Simulation summary

r2SCAN meta-GGA run on triclinic HfWO4 (P-1, #2) finished: volume = 11.6 Å³ per atom
r²SCAN+U+rVV10 run on CrTiBr6 (P-31c) finished: density = 4.32 g/cm³, energy above competing phases = 6 meV/atom
r2SCAN meta-GGA run on (10-3)-oriented monoclinic HfNb6Mo2 surface (C2/m, #12) finished: surface energy = 2.55 J/m²
HSE06 hybrid DFT run on stannite Cu2CdSiTe4 finished: computed least direct gap = 1.33 eV
r2SCAN meta-GGA run on antiperovskite tetramanganese nitride finished: largest atomic moment = 4.25 μB, magnetisation = 1.08 T, size of the spin polarisation at Fermi level = 19 %, lead of parallel spins over the best other order = -172 meV per magnetic atom; vs measured: ordered moment 3.85 μB (ε, for Mn, 77 K, corner site Mn I (0,0,0), neutron diffraction), saturation magnetisation 0.23 T (cubic, 298 K)
r2SCAN meta-GGA run on (112)-oriented orthorhombic Sr2AuIn5 surface (Cmcm, #63) finished: work function = 3.76 eV
r²SCAN+rVV10 run on CrSCl (Pmmn) (remark: the magnetic order is undecided) finished: largest atomic moment = 2.76 μB, magnetisation = 0.58 T, lead of parallel spins over the best other order = 0.0 meV per magnetic atom
r2SCAN meta-GGA run on orthorhombic calcium hydrosulfide (Pnnm, #58) finished: formation energy = -1.07 eV per atom
r2SCAN meta-GGA run on orthorhombic ScHfSi2 (Amm2, #38) finished: density = 6.68 g/cm³, energy above competing phases = 17 meV/atom, cohesive energy = 5.80 eV/atom, states at Fermi level = 0.37 per eV per atom
G0W0 from r²SCAN, before the exciton run on orthorhombic Mg2ZnTe3 (Cmc2_1, #36) finished: computed band gap by G0W0, before the exciton = 3.63 eV
diffusion Monte Carlo on cohesion (with LDA's fixed nodes) run on cubic LiSr4B3N6 (Im-3m, #229) finished: cohesive energy by diffusion Monte Carlo = 5.20 eV per atom
r2SCAN meta-GGA run on quadruple perovskite CaCu3Mn4O12 (Im-3) finished: largest atomic moment = 2.42 μB, magnetisation = 0.57 T
r2SCAN meta-GGA run on (112)-oriented orthorhombic MoCoSi surface (Pnma, #62) finished: work function = 4.72 eV
r²SCAN+rVV10 run on cubic In8BiAs7 (F-43m, #216) finished: shear modulus = 26 GPa, Young's modulus = 68 GPa
r²SCAN+rVV10 run on rhombohedral Tl4Sn (R-3m, #166) finished: shear modulus = 5.3 GPa, Young's modulus = 15 GPa
r2SCAN meta-GGA run on Rb4HgS3 (Cc) finished: shear modulus = 5 GPa, Young's modulus = 13 GPa